First-principles data

| crystal | symmetry | system | functional | remark | result | measured |
|---|---|---|---|---|---|---|
| HfMoSe4 | C2/m | - | OFR2 | - | electronic density of states near the Fermi level (within about 0.2 eV) 0.758 states/eV per atom; largest on-site spin moment 0.000 μ_B | - |
| BaCuAs2 | No. 63 | biaxial ε∥ = -1.5%, (001) plane | HSE12 | - | electronic density of states near the Fermi level (within about 0.2 eV) 0.213 states/eV per atom | - |
| CaPdZn6 | No. 123 | - | GGA-PBEsol | - | electronic density of states near the Fermi level (within about 0.2 eV) 0.450 states/eV per atom | - |
| MgRh5 | No. 189 | - | WC | - | electronic density of states near the Fermi level (within about 0.2 eV) 1.236 states/eV per atom | - |
| half-Heusler ErPtBi | - | +2% biaxial strain parallel to (001), zero out-of-plane strain | GGA-PBEsol | doubtful | electronic density of states near the Fermi level (within about 0.2 eV) 2.813 states/eV per atom; energy relative to the unstrained structure 12.28 meV per atom | - |
| Au4AgSn3 | No. 25 | +2% strain along [001], no Poisson relaxation | HSE | - | electronic density of states near the Fermi level (within about 0.2 eV) 0.342 states/eV per atom; energy relative to the unstrained structure 2.901 meV per atom; axial stress under uniaxial loading (tensile positive) 1.953 GPa | - |
| Pd3FeZn2 | No. 123 | constrained to the Pd3FeCu2 lattice | MS-B86bl | - | electronic density of states near the Fermi level (within about 0.2 eV) 0.537 states/eV per atom; spin polarization near the Fermi level -42.91 %; largest on-site spin moment 3.186 μ_B | - |
| ReNiB2 | Amm2 | - | TM | - | electronic density of states near the Fermi level (within about 0.2 eV) 0.323 states/eV per atom; average electron speed at the Fermi level 3.771 10⁵ m/s | - |
| Ag4SnSb | No. 123 | - | r2SCAN+SOC | - | electronic density of states near the Fermi level (within about 0.2 eV) 0.338 states/eV per atom | - |
| Co2GaGe2 | No. 164 | - | DFT-LDA | - | electronic density of states near the Fermi level (within about 0.2 eV) 0.316 states/eV per atom | - |
| Mn2FeSi | No. 123 | constrained to the Mn2FeZn lattice | DFT-LDA | - | electronic density of states near the Fermi level (within about 0.2 eV) 1.179 states/eV per atom; average electron speed at the Fermi level 2.372 10⁵ m/s; spin polarization near the Fermi level -19.48 %; largest on-site spin moment 2.051 μ_B | - |
| WV3C4 | No. 38 | constrained to the WSi3C4 lattice | TM | - | electronic density of states near the Fermi level (within about 0.2 eV) 0.673 states/eV per atom | - |
| AgSn | I41/amd | - | r2SCAN-L | - | electronic density of states near the Fermi level (within about 0.2 eV) 0.367 states/eV per atom; average electron speed at the Fermi level 9.814 10⁵ m/s | - |
| PdIn | No. 221 | biaxial ε∥ = +1%, (111) plane | HSE | - | electronic density of states near the Fermi level (within about 0.2 eV) 0.267 states/eV per atom; average electron speed at the Fermi level 12.89 10⁵ m/s; energy relative to the unstrained structure 2.711 meV per atom; average of the two in-plane principal stresses (tension taken as positive) 2.328 GPa | - |
| Sb2GaN2As | No. 156 | constrained to the In2GaN2As lattice | r²SCAN | - | electronic density of states near the Fermi level (within about 0.2 eV) 0.348 states/eV per atom | - |
| Ti2CoAl3 | No. 166 | - | GGA-PBEsol | - | electronic density of states near the Fermi level (within about 0.2 eV) 1.044 states/eV per atom | - |
| CaCuNiGa2 | No. 119 | - | HSEsol | - | electronic density of states near the Fermi level (within about 0.2 eV) 0.373 states/eV per atom | - |
| W2CoPt | No. 25 | - | AM05 | - | electronic density of states near the Fermi level (within about 0.2 eV) 0.575 states/eV per atom; average electron speed at the Fermi level 4.492 10⁵ m/s | - |
| CaAg2GeSi | No. 107 | - | GGA-PBEsol | - | electronic density of states near the Fermi level (within about 0.2 eV) 0.277 states/eV per atom; Hill-averaged shear modulus GH 38.42 GPa; polycrystalline Young's modulus (Hill) 99.96 GPa; second-order elastic constant C11 135.3 GPa; second-order elastic constant C12 38.77 GPa; second-order elastic constant C13 65.89 GPa | - |
| LaPdBi2 | No. 129 | - | N12 | - | electronic density of states near the Fermi level (within about 0.2 eV) 0.677 states/eV per atom | - |
| NiGe3Se2Te2 | No. 8 | constrained to the SnGe3Se2Te2 lattice | GGA-PBEsol | - | electronic density of states near the Fermi level (within about 0.2 eV) 0.651 states/eV per atom | - |
| AlPd3 | No. 221 | - | r2SCAN+D3(BJ) | - | electronic density of states near the Fermi level (within about 0.2 eV) 0.722 states/eV per atom; average electron speed at the Fermi level 3.822 10⁵ m/s | - |
| rhombohedral lanthanum ferrite | - | -3% strain along [0001], no Poisson relaxation | r2SCAN+rVV10 | - | electronic density of states near the Fermi level (within about 0.2 eV) 0.280 states/eV per atom; spin polarization near the Fermi level -24.65 %; largest on-site spin moment 3.821 μ_B; energy relative to the unstrained structure 8.686 meV per atom; axial stress under uniaxial loading (tensile positive) -7.753 GPa | unstrained LaFeO3 (orthorhombic perovskite, Pnma): ordered moment 4.4 μB (for Fe, neutron diffraction) |
| MoNi4 | I4/m | -3% biaxial strain in the (001) plane | TM | - | electronic density of states near the Fermi level (within about 0.2 eV) 1.099 states/eV per atom | - |